Simulation summary

r2SCAN meta-GGA gives the Σ5 (310)[001] symmetric tilt coincidence-site-lattice boundary in CsCl-type RhAl with Mg occupying the Rh site (substituting on the most compressed Rh site, one solute atom per 0.84 nm²) (remark: not checked against measurements) a solute segregation energy, referenced to a substitutional site in bulk RhAl (negative values favour segregation) of -0.20 eV.